Computed values

[vdW-DF2] B2 plutonium monosulfide: DOS within ~0.2 eV of E_F = 1.086 states/eV per atom, mean Fermi speed = 1.614 10⁵ m/s, spin polarisation near the Fermi level = 92.78 %, isotropic shear modulus μ (Hill approximation) = 29.06 GPa, VRH-averaged elastic modulus E = 76.40 GPa, elastic stiffness coefficient c11 = 124.7 GPa
[DFT-r2SCAN] Ti6PdSe2 (P-62m): DOS within ~0.2 eV of E_F = 0.520 states/eV per atom, isotropic shear modulus μ (Hill approximation) = 69.12 GPa, VRH-averaged elastic modulus E = 178.3 GPa, elastic stiffness coefficient c11 = 237.9 GPa, elastic stiffness coefficient c12 = 105.0 GPa, elastic stiffness coefficient c13 = 94.52 GPa
[HSE06+D3] triclinic C4H12I4N2 (No. 2), pressure: 9 GPa: conduction-band effective mass = 0.74 m_0
[r²SCAN+rVV10] Mg2MnIBr5 (Cm), spins alternating (010) planes: ρ_calc = 4.143 g/cm^3, mean nearest-neighbor separation = 2.684 angstrom
[DFT-r2SCAN] ScCo3B2 (P6/mmm), +1.5% shear strain between [11-20] and [0001]: DOS within ~0.2 eV of E_F = 0.505 states/eV per atom, strain-induced change in total energy = 1.151 meV/atom, shear stress τ = 2.445 GPa
[LAK] monoclinic In2NbVO8 (No. 3): ΔH_f = -2.5 eV atom⁻¹
[DFT-PBEsol] rhombohedral AgF2H (No. 166), biaxially strained by +1% in the (0001) plane: lattice parameter along the a axis = 3.729 angstrom, c lattice constant = 13.85 angstrom, ρ_calc = 4.385 g/cm^3, mean nearest-neighbor separation = 1.471 angstrom, minimum distance from Ag to its nearest neighbors = 2.447 angstrom, longest Ag–neighbour distance in the first coordination sphere = 2.447 angstrom
[SevenNet-l3i5 (machine-learned potential)] MgCu2SiSSe3 (Cm), Cm order with 50% unlike pairs: cell volume per atom = 22 Å3/atom
[GAM] cubic NbPt (No. 221): cell volume per atom = 17 Å3/atom
[CAM-B3LYP] monoclinic Ga2ScAlO6 (No. 12), lattice fixed to that of Lu2ScAlO6: calculated band gap = 5.6 eV
[PET-OMat-S (machine-learned potential)] monoclinic MnAu8Cu2 (No. 12), biaxially strained by +1.5% in the (100) plane: cell volume per atom = 17 Å3/atom
[PET-OMat-S (machine-learned potential)] rhombohedral Hg6S5Te (No. 146): ΔH_f = -0.1 eV atom⁻¹